Calculated properties

Within DFT-r2SCAN, KAuS [#63] (-0.8% uniaxial strain along [001]) is found to have an electron band mass of 0.47 mₑ.

Within DFT-PBE, HfSi5C6 [#156] is found to have an electron band mass of 1.29 mₑ.

Within DFT-r2SCAN, Sc2BiAlO6 [#187] (at 16 GPa) (remark: doubtful) is found to have an electron band mass of 1.76 mₑ.

Li2GaAlO4 [#12] (-1.5% biaxial strain in the (010) plane) was studied in DFT-PBE, where its electron band mass equals 0.48 mₑ.